DFT results

crystal, space group, system, functional, remark, result
B7 Ni1 Y3, Cmcm, -, DFT-PBE, -, atomic volume 11.5 Å^3/atom
Lu1 O8 Ta2 Y1, P2, +1.2% (010) biaxial strain, MACE-MPA-0+D3(BJ) (machine-learned potential), -, atomic volume 12.2 Å^3/atom
Ca1 O6 Sr1 Ti2, Fm3̄m, -, MACE-MPA-0 (machine-learned potential), -, atomic volume 12.0 Å^3/atom
Pt1 S1 Te3 Ti1, -, "two-dimensional crystal, biaxial strain ε_∥ = -1.5%", r2SCAN+rVV10, doubtful, electron work function 4.43 eV
gallium(II) sulfide, R3̄m, uniaxially strained by -3% along [11̄00], PBE+D3(BJ), doubtful, mean nearest-neighbour (NN) spacing 2.336 Å; d_min(S–first shell) 2.336 Å
Ca2 Mn1 O6 Ti1, P4/mmm, -, DFT-PBEsol, not the ground state, ΔE_f -2.78 eV/atom
Ca1 Ga2 O6 Pb1, R3̄, under 3 GPa pressure, DFT-PBEsol, -, effective mass of electrons 0.37 m₀
Al1 Ga3 O6, Cm, -, DFT-PBE, -, lattice constant a 12.31 Å; unit-cell edge length b 3.040 Å; cell length c 5.839 Å; D_calc 5.204 g/cm^3; mean nearest-neighbour (NN) spacing 1.878 Å; conventional-cell β 104.0 deg